Computed values

| Crystal | Symmetry | Functional | Mean distance from the Au site to its 2 nearest neighbours [Å] |
|---|---|---|---|
| PtAuO2 | P2/m | r²SCAN | 2.326 |